Computed values

crystal; symmetry; method; nearest-neighbour Rh–Ag distance [Å]; nearest-neighbour La–Rh distance [Å]
La2RhAg2; C2/m; r2SCAN; 2.82; 2.86